Simulation summary

The reaction Si (adatom) + In (top layer) → Si (top layer) + In (adatom) (incorporation of an adatom) on bare InAs(110) (1.57 nm² slab cell) was studied in r²SCAN+rVV10, where its avg. Si-substrate bond distance (adatom) equals 2.56 angstrom and its mean Si-host bond distance (Si in the surface layer) equals 2.51 angstrom.